{"compound": "bare Pt(111) substrate", "system": "ordered monolayer of the thiol C7H8S (R-SH → RS* + ½ H2, R = benzyl)", "method": "rev-vdW-DF2", "remark": "this kind of calculation missed its lab check", "molecular areal density of lowest energy per molecule (candidates 3.75, 4.28 and 5) [molecules/nm²]": 3.75}
{"compound": "bare wurtzite ZnO(10-10)", "system": "ordered monolayer of the carboxylic acid C12H25NO2 (R-COOH → RCOO* + H*, R = 11-aminoundecyl, H* on a surface anion)", "method": "r2SCAN+rVV10 on rev-vdW-DF2 geometries", "remark": "this kind of calculation missed its lab check", "molecular areal density of lowest energy per molecule (candidates 2.98, 3.98 and 4.47) [molecules/nm²]": 2.98}
{"compound": "4H-SiC(0001), with one OH on each top Si atom", "system": "ordered monolayer of the aminosilane C14H16F17NSi (O-H* + R-SiMe2(NMe2) → O-SiMe2R* + HNMe2, R = 1H,1H,2H,2H-perfluorodecyl)", "method": "BEEF-vdW on rev-vdW-DF2 geometries", "remark": "this kind of calculation missed its lab check; on the hexagonally stacked one of this polytype's two terraces; at one density or more, the reference surface relaxed to a lower form", "molecular areal density of lowest energy per molecule (candidates 2.04, 2.44 and 3.05) [molecules/nm²]": 2.04}
{"compound": "pristine (110) face of RuAl", "system": "ordered monolayer of the carboxylic acid C11H5F17O2 (R-COOH → RCOO* + ½ H2, R = 1H,1H,2H,2H-perfluorodecyl)", "method": "rev-vdW-DF2", "remark": "this kind of calculation missed its lab check; r2SCAN+rVV10's magnetism here may be an artefact", "molecular areal density of lowest energy per molecule (candidates 2.28, 2.66 and 3.19) [molecules/nm²]": 2.66}
{"compound": "unpassivated (110) face of rutile-structured TiO2", "system": "ordered monolayer of the alcohol C4H10O (R-OH → RO* + H*, R = butyl, H* on a surface anion)", "method": "r2SCAN+rVV10 on rev-vdW-DF2 geometries", "remark": "this kind of calculation missed its lab check; sensitive to the slab's thickness; at one density or more, not every molecule is bonded to the surface; at one density or more, protons moved, so the layer isn't quite the equation's product", "molecular areal density of lowest energy per molecule (candidates 2.61, 3.49 and 5.23) [molecules/nm²]": 3.49}
{"compound": "bare tetragonal SrTiO3(001), SrO-ended", "system": "ordered monolayer of the thiol C6H6S (R-SH → RS* + H*, R = phenyl, H* on a surface anion)", "method": "r2SCAN+rVV10 on rev-vdW-DF2 geometries", "remark": "this kind of calculation missed its lab check; at one density or more, protons moved, so the layer isn't quite the equation's product", "molecular areal density of lowest energy per molecule (candidates 2.2, 3.3 and 4.95) [molecules/nm²]": 2.20}
{"compound": "bare monoclinic WO3(001)", "system": "ordered monolayer of the carboxylic acid C12H25NO2 (R-COOH → RCOO* + H*, R = 11-aminoundecyl, H* on a surface anion)", "method": "rev-vdW-DF2", "remark": "this kind of calculation missed its lab check; at one density or more, protons moved, so the layer isn't quite the equation's product", "optimal packing density in terms of energy per molecule, comparing 1.84 and 3.69 [molecules/nm²]": 3.69}